First-principles data

When ScInCrWO8 in P3m1 is calculated with DFT-r2SCAN (remark: doubtful: the cell and its end members may not have kept one structure), the energy of mixing from ScInW2O8 and ScInCr2O8 in the P-3m1 structure is 6.334 meV/atom.